surface reaction Rh(CH3)(CO)2(ads) + H(ads) → Rh(CO)2(ads) + CH4(ads) on Rh(100) | optB88-vdW//rev-vdW-DF2 (remark: this method puts whole depositions too far uphill) | ΔrE for separately adsorbed species -0.19 eV
amorphous HfO2 with 6.7 OH per nm², then modified (added HF: 0.8 per nm²), recoil ejection of F from the surface, kick along the outward normal to the F atom, which has 1 F-Hf bond to the surface and lies 0.48 Å below the highest atom, 1.19 nm² cell at 0 K, one trajectory after a recoil of 8.904 eV | r2SCAN molecular dynamics (remark: the fragment may still share charge with the slab where its flight was stopped; a learned potential made the glass) | potential energy change ΔV at 5.79 fs along the trajectory 1.06 eV | potential energy change ΔV at 12.06 fs along the trajectory 2.34 eV | potential energy change ΔV at 17.75 fs along the trajectory 3.13 eV | potential energy change ΔV at 25.09 fs along the trajectory 3.88 eV | potential energy change ΔV at 33 fs along the trajectory 4.46 eV | potential energy change ΔV at 39.98 fs along the trajectory 4.83 eV